Simulation summary

monoclinic HfO2 [P21/c, monoclinic], complex of an O vacancy defect and substitutional N on the O site (Vac_O–N_O) by HSE06 hybrid DFT (remark: the host may rearrange around N_O–v_O(+7); N_O–v_O(+7) may not be converged; shallow levels aren't counted) -> maximum stable charge 7 e
GaN, complex of a N vacancy defect and substitutional Al on the Ga site (Vac_N–Al_Ga) by HSE06 hybrid DFT (remark: shallow levels aren't counted) -> maximum stable charge 3 e, lowest stable charge state 0 e
monoclinic ZrO2, complex of interstitial H and an O vacancy defect (H_i–Vac_O) by HSE06 hybrid DFT (remark: shallow levels aren't counted) -> maximum stable charge 3 e, lowest stable charge state -2 e
alpha-Al2O3 [R-3c], C on Al's site next to Zr on Al's site by HSE06 hybrid DFT (remark: shallow levels aren't counted) -> maximum stable charge 2 e